Computed values

| Formula | Symmetry | Case | Functional | Cutoff frequency for 50% of the phonon heat transport in 100 nm grains [cm-1] | Cutoff frequency for 90% of the phonon heat transport in 100 nm grains [cm-1] |
|---|---|---|---|---|---|
| Ba2YSe3 | C2/m | at 300 K | r2SCAN+rVV10 | 56 | 98 |
| La3Cu3Sb4 | I-43d | at 600 K | DFT (r2SCAN) | 52 | 120 |